{"compound": "the gas-phase reaction AlH3(NH3) → AlH3 + NH3", "method": "PBE0-D3(BJ)", "Al-L bond length in the reactant (L = leaving ligand, bound through N) [Å]": 2.060, "overall Wiberg-Mayer bond order between the leaving ligand and the rest of the complex": 0.43, "relaxed force constant of the dissociating bond [N/m]": 110, "Σq_Bader over the atoms of the leaving ligand, reactant state [e]": 0.02, "vertical electronic dissociation energy (unrelaxed fragments) [kJ/mol]": 144}
{"compound": "gas-phase reaction AlCl2(NEt2) → AlCl2 + NEt2", "method": "PBE0-D3(BJ)", "Al-L bond length in the reactant (L = leaving ligand, bound through N) [Å]": 1.752, "overall Wiberg-Mayer bond order between the leaving ligand and the rest of the complex": 0.92, "relaxed force constant of the dissociating bond [N/m]": 419, "Σq_Bader over the atoms of the leaving ligand, reactant state [e]": -0.76, "vertical electronic dissociation energy (unrelaxed fragments) [kJ/mol]": 392}
{"compound": "the gas-phase reaction Al(NCO)3 → Al(NCO)2 + NCO", "method": "PBE0-D3(BJ)", "Al-L bond length in the reactant (L = leaving ligand, bound through N) [Å]": 1.743, "overall Wiberg-Mayer bond order between the leaving ligand and the rest of the complex": 0.77, "relaxed force constant of the dissociating bond [N/m]": 414, "Σq_Bader over the atoms of the leaving ligand, reactant state [e]": -0.84, "vertical electronic dissociation energy (unrelaxed fragments) [kJ/mol]": 518}
{"compound": "the gas-phase reaction Al(NH2)(NMe2)2 → Al(NMe2)2 + NH2", "method": "PBE0-D3(BJ)", "Al-L bond length in the reactant (L = leaving ligand, bound through N) [Å]": 1.772, "overall Wiberg-Mayer bond order between the leaving ligand and the rest of the complex": 0.90, "relaxed force constant of the dissociating bond [N/m]": 382, "Σq_Bader over the atoms of the leaving ligand, reactant state [e]": -0.81, "vertical electronic dissociation energy (unrelaxed fragments) [kJ/mol]": 445}